DFT results

When monoclinic Cr2O(PO4) (C2/c) is calculated with r²SCAN+U, the magnetization M is 0.00 μB/atom.

When tetragonal CsMn8GaGeSe4 (P4/mmm) is calculated with DFT-r2SCAN, the magnetization M is 0.00 μB/atom.

We ran DFT-r2SCAN on Sc2Co3Ni5 (R-3m) (remark: the magnetic order is undecided) and found that its magnetization M is 0.00 μB/atom.

We ran r²SCAN+rVV10 on orthorhombic BaGa2GeTe5 (Ima2) and found that its magnetization M is 0.00 μB/atom.

When hexagonal BaSrGa2Se5 (P63/m) is calculated with DFT-r2SCAN, the magnetization M is 0.00 μB/atom.

We ran DFT-r2SCAN on Fe2Ru2CuGa7 (C2) and found that its magnetization M is 0.00 μB/atom.

When trigonal Cr2CuAs2 (P3m1) is calculated with r²SCAN+rVV10, the magnetization M is 1.40 μB/atom.

When SrCoO2 (Pmn21) is calculated with DFT-r2SCAN, the magnetization M is 0.00 μB/atom.

We ran DFT-r2SCAN on tetragonal Ca5Ni16H19 (P4/mmm) and found that its magnetization M is 0.15 μB/atom.

When trigonal Al5N4 (P3m1) is calculated with DFT-r2SCAN, the magnetization M is 0.00 μB/atom.

When orthorhombic Y2Sc3Ni3 (Pbcm) is calculated with DFT-r2SCAN (remark: the magnetic order is undecided), the magnetization M is 0.04 μB/atom.

When BeGeSb2 (I-42d) is calculated with r²SCAN+rVV10, the magnetization M is 0.00 μB/atom.